HISS predicts that a neutral Cu-on-Pd antisite in TaPd2Cu (I4/mmm) (32-atom cell) has a DOS within ~0.4 eV of EF of 0.424 states/eV per atom. r2SCAN predicts that v_La^{0} (next to 3 Au, 2 Ir and 1 Pd) in La8Ir3PdAu4 (R-3m) (calculated in a cell of 32 atoms) has a DOS within ~0.4 eV of EF of 0.610 states/eV per atom. HSE06 gives NbW3CN3 (Cm) a DOS within ~0.4 eV of EF of 0.310 states/eV per atom. HSE06 predicts that Nb6PtAl (Pm-3) has a DOS within ~0.4 eV of EF of 0.896 states/eV per atom. PBEsol predicts that Ga_In in Mg2HfIn (P4/mmm) (1-in-8 replacement) has a DOS within ~0.4 eV of EF of 0.446 states/eV per atom. r2SCAN predicts that Ga substituting for Al in V6MoAl (Amm2) (1 in 4) has a DOS within ~0.4 eV of EF of 1.061 states/eV per atom. r2SCAN predicts that Mg_Ge in tungsten digermanide (I4/mmm) (1-in-18 replacement) has a DOS within ~0.4 eV of EF of 0.277 states/eV per atom. PBEsol gives v_Ni^{0} (site 1 of 5) in PtNi5GeSi5 (Pm) (calculated in a cell of 24 atoms) a DOS within ~0.4 eV of EF of 0.296 states/eV per atom. AM05 gives Cr_Cu in L21 TiCu2Al (1-in-16 replacement) a DOS within ~0.4 eV of EF of 0.480 states/eV per atom. r2SCAN predicts that Ag2AuIn2Sb2 (P-1) has a DOS within ~0.4 eV of EF of 0.340 states/eV per atom. r2SCAN predicts that v_Zr^{0} in Hf2Zr2C3 (P-1) (calculated in a cell of 28 atoms) has a DOS within ~0.4 eV of EF of 0.328 states/eV per atom. HSE06 predicts that HfCrP (P-62m) has a DOS within ~0.4 eV of EF of 0.423 states/eV per atom. HSE06 predicts that L11 PtCu (R-3m) has a DOS within ~0.4 eV of EF of 0.352 states/eV per atom. HSEsol predicts that N_i^{0} in Sr10Si10O (C2/m) (calculated in a cell of 42 atoms) has a DOS within ~0.4 eV of EF of 0.187 states/eV per atom. HSEsol+SOC predicts that 1T-tantalum(IV) sulfide has a DOS within ~0.4 eV of EF of 0.399 states/eV per atom. HSE03 gives Ba2AuCu (Pmc21) a DOS within ~0.4 eV of EF of 0.587 states/eV per atom.